[r²SCAN] Al₂Ag in No. 164: bare Drude plasma energy = 8.12 eV, smallest principal value of unscreened ħω_p = 6.76 eV, lowest plasmon excitation energy = 12.33 eV, Q_LSP (−ε′/ε″) at 633 nm = 1.1, absorptance averaged over the solar spectrum in the opaque limit = 21 %, daylight transmission at 10 nm thickness = 13 %
[r2SCAN+rVV10] Sn₂InTe₃ in No. 71: bare Drude plasma energy = 3.66 eV, smallest principal value of unscreened ħω_p = 3.38 eV, lowest plasmon excitation energy = 14.50 eV, threshold photon energy ħω_ib for interband absorption = 0.30 eV, Q_LSP (−ε′/ε″) at 633 nm = 0.09, absorptance averaged over the solar spectrum in the opaque limit = 37 %
[r²SCAN] SnNi₂Sc₂ in No. 127: bare Drude plasma energy = 4.30 eV, smallest principal value of unscreened ħω_p = 3.08 eV, lowest plasmon excitation energy = 14.70 eV, Q_LSP (−ε′/ε″) at 633 nm = 0.05, absorptance averaged over the solar spectrum in the opaque limit = 40 %, daylight transmission at 10 nm thickness = 24 %
[r²SCAN] Ti6Rh7Ga16 in Fm-3m: bare Drude plasma energy = 2.38 eV, Q_LSP (−ε′/ε″) at 633 nm = 0.19, absorptance averaged over the solar spectrum in the opaque limit = 43 %, daylight transmission at 10 nm thickness = 24 %, ⟨ε2^inter⟩ (800–2500 nm) = 35